γ-MoC in No. 187, +1.5% biaxial strain parallel to (0001) by LDA => volume 10.2 Å³ per atom
TaMg2Se3 in No. 164 by PBEsol => bulk modulus 83 GPa